First-principles data

| compound | space group | case | functional | result |
|---|---|---|---|---|
| Fe$_{3}$GeO$_{4}$ | I-42m, tetragonal | on the lattice of Cu3GeO4 | DFT (PBEsol) | density of states within about 0.2 eV of the Fermi energy 0.815 states/eV per atom; spin polarization near the Fermi level -92.42 %; largest on-site spin moment 3.164 Bohr magnetons |
| MgRuIn | Amm2 | - | vdW-DF3-opt1 | density of states within about 0.2 eV of the Fermi energy 0.415 states/eV per atom |